DFT results

compound	symmetry	system	theory	remark	substitution energy [eV]
PtIr₃Ge₄	Pm, no. 6	Sb-for-Ge substitution (Sb_Ge) (next to 4 Ir and 2 Pt), 1 out of 16	vdW-DF-cx	doubtful: it includes the strain energy of another functional's geometry	0.37
Ta₂Ti₂C₃	P1̄, no. 2	Sc-for-Ta substitution (Sc_Ta), 1 out of 8	r2SCAN+SOC	doubtful: it includes the strain energy of another functional's geometry	-0.07
Al₄Fe₂Sc	I4/mmm, no. 139	Ge-for-Al substitution (Ge_Al), 1 out of 16	r2SCAN	-	0.23
YZrN2	P4/mmm	Ti substituting for Y, 1 in 8	SCAN+rVV10	doubtful: it includes the strain energy of another functional's geometry	0.51
Al₂Ti	Cmmm, no. 65	Mn-for-Ti substitution (Mn_Ti), 1 out of 12	r2SCAN	-	0.95
GaCuNiLa	R3m, no. 160	Pt-for-Ni substitution (Pt_Ni), 1 out of 8	r2SCAN	-	-1.17
LuBi2O4At	P4/mmm	Sn substituting for Bi, 1 in 8	PET-MAD-S 1.6 (machine-learned potential)	-	0.41
ZrSnCl₆	R3̄, no. 148	Ag-for-Sn substitution (Ag_Sn), 1 out of 4	HSE06	doubtful: it includes the strain energy of another functional's geometry	2.50